Computed values

the gas-phase ligand exchange SnHCl3 + SiH4 → SnH2Cl2 + SiH3Cl; transition-state theory with Eckart tunneling on CCSD(T)//ωB97X-D3(BJ) (remark: not checked against measurements; its basis overbinds saddles with such heavy atoms, so the barrier is probably too low); log10 k_HPL at 100 °C (k in cm³/molecule/s): -33.8; log10 k_HPL at 200 °C (k in cm³/molecule/s): -29.4; log10 k_HPL at 300 °C (k in cm³/molecule/s): -26.5; log10 k_HPL at 400 °C (k in cm³/molecule/s): -24.4
gas-phase reaction Hf(CH3O)(MeCp)2(CH3) + Si(O)(OSiH3)2 → Hf(OSi(OSiH3)2(cyclo[C(CH3)CHCHCHCH]))(CH3O)(MeCp)(CH3), second reactant: a molecular model of a silanone, which is an Si=O; surface modeled: silica; transition-state theory with Eckart tunneling on ωB97M-V//ωB97X-D3(BJ) (remark: not checked against measurements); log10 k_HPL at 100 °C (k in cm³/molecule/s): -17.7; log10 k_HPL at 200 °C (k in cm³/molecule/s): -17.4; log10 k_HPL at 300 °C (k in cm³/molecule/s): -17.1; log10 k_HPL at 400 °C (k in cm³/molecule/s): -16.9
the gas-phase oxidative addition Rh(hfac)(CO)2 + CH4 → RhH(hfac)(CH3)(CO)2, hfac: hexafluoroacetylacetonate; transition-state theory with Eckart tunneling on PBE0-D3(BJ)//ωB97X-D3(BJ) (remark: the same calculation in ωB97M-V missed its lab check on rates; may be far slower at low pressure); log10 k_HPL at 100 °C (k in cm³/molecule/s): -34.2; log10 k_HPL at 200 °C (k in cm³/molecule/s): -29.6; log10 k_HPL at 300 °C (k in cm³/molecule/s): -26.5; log10 k_HPL at 400 °C (k in cm³/molecule/s): -24.3
gas-phase abstraction process Al(CH3CH(CH3)O)(CH3)2 + CF3 → Al(CH3CH(CH2)O)(CH3)2 + CHF3; transition-state theory with Eckart tunneling on r2SCAN-D4//ωB97X-D3(BJ); log10 k_HPL at 100 °C (k in cm³/molecule/s): -16.6; log10 k_HPL at 200 °C (k in cm³/molecule/s): -16.4; log10 k_HPL at 300 °C (k in cm³/molecule/s): -16.2; log10 k_HPL at 400 °C (k in cm³/molecule/s): -16.0
gas-phase abstraction Ni(Me-amd)2 + H → Ni(CH3NC(CH3)NCH2)(Me-amd) + H2, Me-amd: N,N'-dimethylacetamidinate; transition-state theory with Eckart tunneling on PBE0-D3(BJ)//ωB97X-D3(BJ) (remark: not checked against measurements; spin-contaminated); log10 k_HPL at 100 °C (k in cm³/molecule/s): -9.2; log10 k_HPL at 200 °C (k in cm³/molecule/s): -9.5; log10 k_HPL at 300 °C (k in cm³/molecule/s): -9.7; log10 k_HPL at 400 °C (k in cm³/molecule/s): -9.8
gas-phase reaction Ru(C2H5)Cp(CO)2 + Si(NH2)(OSiH3)3 → Ru(NHSi(OSiH3)3)Cp(CO)2 + C2H6, second reactant: a molecular model of an amino group on oxide; surface modeled: silicon oxynitride; transition-state theory with Eckart tunneling on ωB97M-V//ωB97X-D3(BJ) (remark: not checked against measurements); log10 k_HPL at 100 °C (k in cm³/molecule/s): -45.2; log10 k_HPL at 200 °C (k in cm³/molecule/s): -39.3; log10 k_HPL at 300 °C (k in cm³/molecule/s): -35.5; log10 k_HPL at 400 °C (k in cm³/molecule/s): -32.8
metathesis reaction RuH(O)F3 + BH3 → RuH2(O)F2 + BH2F in the gas phase; transition-state theory with Eckart tunneling on PBE0-D3(BJ)//ωB97X-D3(BJ) (remark: not checked against measurements; a species has a lower, rearranged form; overstated, as the saddle lies below the reactants); log10 k_HPL at 100 °C (k in cm³/molecule/s): -11.5; log10 k_HPL at 200 °C (k in cm³/molecule/s): -11.7; log10 k_HPL at 300 °C (k in cm³/molecule/s): -11.8; log10 k_HPL at 400 °C (k in cm³/molecule/s): -11.9